Calculated properties

Crystal; System; Functional; Remark; Isotropic value of the ⁶⁷Zn hyperfine A tensor [MHz]; Smallest-magnitude principal component of the zinc-67 hyperfine interaction [MHz]; ⁶⁷Zn hyperfine principal value (intermediate in magnitude) [MHz]; ⁶⁷Zn hyperfine coupling A_zz (largest-magnitude principal value) [MHz]
amorphous Ga-Zn mixed oxide with a molar Ga-to-Zn ratio of 1:5; "Zn atom (neighbours O at 1.97, 1.99 and 2.03 Å; nearest metal Zn at 2.54 Å; 4.5 Å from the defect) with the most spin in its sphere at an O vacancy holding one H (charge 0; as H on metal; the missing O was bonded to 2 Ga and 1 Zn; nearest metals Ga at 1.9 Å, Ga at 2.1 Å, Zn at 2.5 Å, Zn at 2.8 Å and Zn at 2.8 Å)"; r²SCAN; "not checked against measurements; a learned potential made the glass; it may ionize in a larger cell; the isotropic part lacks core polarization; this form is never the stable one in HSE06"; 380; 368; 373; 399
amorphous Ga-Zn mixed oxide with a molar Ga-to-Zn ratio of 1:1; "Zn atom (neighbours O at 1.92, 1.99 and 2.04 Å; nearest metal Ga at 2.54 Å; 1.7 Å from the defect) at an O vacancy with one H 2.5 Å away (charge 0; as H on metal; the missing O was bonded to 1 Ga and 2 Zn; the metals nearest to the vacant site are Ga at 1.6 Å, Zn at 1.7 Å, Zn at 2.3 Å, Ga at 3.2 Å and Ga at 3.4 Å)"; HSE06 on r²SCAN geometries; "not checked against measurements; a learned potential made the glass; the isotropic part lacks core polarization; this form is never the stable one in HSE06"; 367; 353; 355; 393
amorphous In-Zn oxide (In:Zn = 1:1); "Zn atom (neighbours O at 1.91, 1.93 and 2.00 Å; nearest metal Zn at 2.78 Å; 2.27 Å from the defect) at an O vacancy holding one H (charge 0; as H on metal; the missing O was bonded to 1 In and 2 Zn; nearest metals Zn at 1.6 Å, In at 2.1 Å, Zn at 2.3 Å, In at 2.9 Å and Zn at 3.4 Å)"; LAK on r²SCAN geometries; "not checked against measurements; a learned potential made the glass; the isotropic part lacks core polarization; this form is never the stable one in HSE06"; 100; 90.0; 94.0; 117
amorphous In-Zn mixed oxide with a molar In-to-Zn ratio of 1:3; "Zn atom (neighbours O at 1.97, 2.02, 2.03 and 2.03 Å; nearest metal Zn at 2.69 Å; 2.05 Å from the defect) at an O vacancy holding one H (charge 0; as H on metal; the missing O was bonded to 4 Zn; nearest metals Zn at 1.9 Å, Zn at 2.1 Å, Zn at 2.1 Å, Zn at 2.7 Å and Zn at 3.3 Å)"; LAK on r²SCAN geometries; "not checked against measurements; a learned potential made the glass; the structure isn't a minimum in HSE06; it may ionize in a larger cell; the isotropic part lacks core polarization; this form is never the stable one in HSE06"; 18.4; 17.7; 17.9; 19.7
amorphous In-Ga-Zn-O (In:Ga:Zn = 1:3:6); "Zn atom (neighbours O at 2.00, 2.01 and 2.04 Å; H at 1.69 Å; nearest metal Zn at 2.85 Å; 1.69 Å from the defect) at an O vacancy holding one H (charge 0; as H on metal; the missing O was bonded to 1 Ga and 3 Zn; nearest metals Zn at 1.6 Å, Ga at 1.8 Å, Zn at 2.2 Å, Zn at 2.7 Å and Zn at 3.5 Å)"; r²SCAN; "not checked against measurements; a learned potential made the glass; the isotropic part lacks core polarization; this form is never the stable one in HSE06"; 16.9; 14.2; 15.7; 20.8
amorphous In-Ga-Zn-O (In:Ga:Zn = 2:1:2); "Zn atom (neighbours O at 1.85, 1.92 and 1.96 Å; nearest metal Zn at 2.73 Å; 2.33 Å from the defect) at an O vacancy holding one H (charge 0; as H on metal; the missing O was bonded to 1 In and 3 Zn; nearest metals Zn at 1.8 Å, Zn at 2.3 Å, Zn at 2.3 Å, In at 3.1 Å and Zn at 3.6 Å)"; HSE06 on r²SCAN geometries; "not checked against measurements; a learned potential made the glass; the isotropic part lacks core polarization; this form is never the stable one in HSE06"; 38.9; 33.0; 36.3; 47.2
amorphous In-Zn oxide (In:Zn = 2:1); "Zn atom (neighbours O at 1.92, 1.96 and 2.01 Å; nearest metal In at 2.73 Å; 1.93 Å from the defect) at an O vacancy with one H 2.6 Å away (charge 0; as H on metal; the missing O was bonded to 3 In and 1 Zn; the metals nearest to the vacant site are In at 1.8 Å, Zn at 1.9 Å, In at 2.2 Å, In at 2.7 Å and In at 3.4 Å)"; r²SCAN; "not checked against measurements; a learned potential made the glass; the structure isn't a minimum in HSE06; it may ionize in a larger cell; the isotropic part lacks core polarization; this form is never the stable one in HSE06"; 134; 122; 128; 152
amorphous In-Zn mixed oxide with a molar In-to-Zn ratio of 1:5; "Zn atom (neighbours O at 1.94, 2.01, 2.08 and 2.10 Å; nearest metal Zn at 2.89 Å; 5.36 Å from the defect) at an O vacancy holding one H (charge 0; as H on metal; the missing O was bonded to 3 In; nearest metals In at 2.1 Å, In at 2.2 Å, In at 2.8 Å, In at 3.5 Å and Zn at 3.6 Å)"; LAK on r²SCAN geometries; "not checked against measurements; a learned potential made the glass; it may ionize in a larger cell; the isotropic part lacks core polarization; this form is never the stable one in HSE06"; 12.2; 11.4; 12.0; 13.2
amorphous In-Ga-Zn-O (In:Ga:Zn = 1:1:2); "Zn atom (neighbours O at 1.94, 2.01, 2.04 and 2.07 Å; nearest metal Zn at 2.89 Å; 5.28 Å from the defect) at an O vacancy (charge +1; the missing O was bonded to 2 Ga and 1 Zn; nearest metals Ga at 1.9 Å, Zn at 2.3 Å, Ga at 2.4 Å, Zn at 3.1 Å and Ga at 3.5 Å)"; r²SCAN; "not checked against measurements; a learned potential made the glass; the isotropic part lacks core polarization; this form is never the stable one in HSE06"; 27.5; 26.4; 27.0; 29.2
amorphous InGaZnO4 of low density (5.53 g/cm³); "Zn atom (neighbours O at 1.94 and 1.97 Å; H at 1.64 Å; nearest metal Zn at 2.45 Å; 1.45 Å from the defect) at an O vacancy holding one H (charge 0; as H on metal; the missing O was bonded to 1 In and 2 Zn; nearest metals Zn at 1.5 Å, Zn at 2.2 Å, In at 2.3 Å, Ga at 3.0 Å and Zn at 3.4 Å)"; LAK on r²SCAN geometries; "not checked against measurements; a learned potential made the glass; it may ionize in a larger cell; the isotropic part lacks core polarization; this form is never the stable one in HSE06"; 150; 137; 141; 173
amorphous In-Ga-Zn oxide (In:Ga:Zn = 4:2:3); "Zn atom (neighbours O at 1.88, 1.90, 2.14 and 2.16 Å; nearest metal Ga at 2.85 Å; 5.14 Å from the defect) at an O vacancy holding one H (charge 0; as H on metal; the missing O was bonded to 3 In; nearest metals In at 2.1 Å, In at 2.2 Å, In at 2.3 Å, Ga at 3.0 Å and Zn at 3.4 Å)"; r²SCAN; "not checked against measurements; a learned potential made the glass; it may ionize in a larger cell; the isotropic part lacks core polarization; this form is never the stable one in HSE06"; 11.8; 10.4; 11.4; 13.6